DFT results

CsHSi₂O₅ (Pnma) / r²SCAN / cesium 5p occupation number per atom 6.0 / DOS-weighted average of E − E_VBM over occupied Cs 5p states -5.68 eV / hydrogen 1s occupation number per atom 0.4 / DOS-weighted average of E − E_VBM over occupied H 1s states -5.88 eV / silicon 3p occupation number per atom 0.9 / DOS-weighted average of E − E_VBM over occupied Si 3p states -4.59 eV
In(HF₂)F₂ (C2/c) / r²SCAN+rVV10 shifted to the HSE06 gap / long-wavelength index of refraction 1.47 / electronic part of the relative permittivity (εel) 2.17 / index of refraction n for 589 nm light 1.48 / static electronic birefringence 0.051 / birefringence (λ = 589 nm) 0.052 / Abbe number Vd 82
ZnPt(CN)4 (P42/mcm) / HSE06 / computed bandgap 5.5 eV
BaCaGe (P4/nmm) / HSE06 / computed bandgap 0.5 eV